Calculations on the neutral Rbᵢ defect in Rb₂NiBr₄Cl₂ in I4/mmm, tetragonal (36-atom simulation cell, with respect to the elemental phases) with DFT-r2SCAN (remark: doubtful: a missing or small moment may come from starting with too little spin, or none) yield a defect formation enthalpy ΔHf of -2.11 eV.